{"formula": "MnCrB2", "sg": "P2/c", "case": "2 + 2 superlattice", "xc": "PBEsol", "mean Cr–neighbor distance (7 nearest neighbors) [Å]": 2.157, "mean Mn–neighbor distance (7 nearest neighbors) [Å]": 2.141}
{"formula": "GaN", "xc": "PBEsol", "remark": "doubtful: two programs disagree under PBEsol", "harmonic average of the effective mass of holes over crystal directions [mₑ]": 0.407, "experimental value": "hole mass 0.8 m_e (wurtzite)"}
{"formula": "Sc3Sb2Te", "sg": "P-3m1", "xc": "r²SCAN", "formation energy per atom [eV/atom]": -1.2}
{"formula": "Cs2BiSbS4", "sg": "R3m", "case": "1 + 1 superlattice", "xc": "PET-OMAD-S (machine-learned potential)", "mean atomic volume [Å³/atom]": 29}
{"formula": "TaNbFe4Pt2", "sg": "P4/mmm", "case": "1 + 1 superlattice", "xc": "vdW-DF", "magnetization M [Bohr magnetons per atom]": 0.7}
{"formula": "FeCoPt2Ni2", "sg": "P-6m2", "case": "1 + 1 superlattice", "xc": "WC", "remark": "doubtful: it includes the strain energy of another functional's geometry", "formation energy per atom [eV/atom]": 0.0}
{"formula": "KRbInCuCl6", "sg": "F-43m", "case": "1 + 1 superlattice", "xc": "HSE06", "theoretical energy band gap [eV]": 1.2}
{"formula": "CaCe3Se4", "sg": "Cmmm", "xc": "PET-OMat-S (machine-learned potential)", "formation energy per atom [eV/atom]": -1.8}
{"formula": "Cu2As2SeS", "sg": "P2_1/c", "case": "2 + 2 superlattice", "xc": "MACE-MPA-0 (machine-learned potential)", "K0 [GPa]": 55}
{"formula": "Sc2BiSb", "sg": "P3m1", "case": "2 + 2 superlattice", "xc": "LAK", "remark": "doubtful: it includes the strain energy of another functional's geometry", "formation energy per atom [eV/atom]": -0.8}
{"formula": "Y4Zn2MgAl", "sg": "P4/mmm", "case": "1 + 1 superlattice", "xc": "PBEsol", "mean density of states in a window of roughly ±0.4 eV centred on EF [states/eV per atom]": 0.771}
{"formula": "Zr3AlC", "sg": "Pm-3m", "xc": "r²SCAN", "theoretical energy band gap [eV]": 0.0}
{"formula": "LaYCd6", "sg": "P4/mmm", "case": "3 + 3 superlattice", "xc": "HISS", "remark": "doubtful: the k-mesh, or the interpolation on it, may be too coarse", "mean density of states in a window of roughly ±0.4 eV centred on EF [states/eV per atom]": 0.300}
{"formula": "Mn2FeCo", "sg": "Amm2", "case": "1 + 1 superlattice", "xc": "MACE-MPA-0 (machine-learned potential)", "mean atomic volume [Å³/atom]": 11}
{"formula": "Pd3Cu2", "sg": "R-3m", "xc": "PBEsol", "mean atomic volume [Å³/atom]": 13}
{"formula": "Ti6AlSn", "sg": "P-6m2", "case": "1 + 1 superlattice", "xc": "WC", "mean density of states in a window of roughly ±0.4 eV centred on EF [states/eV per atom]": 1.139}